Compound, Symmetry, Functional, Volume [Å³ per atom]
In4NAs3, "R3m, #160", GFN1-xTB (tight binding), 25
HfZr4Ag, "P4/mmm, #123", GGA-PBEsol, 21
ordered Mg0.75Zn0.25O, "Pmmm, #47", PET-OMAD-S (machine-learned potential), 9
MgGePAs, "R3m, #160", r²SCAN, 24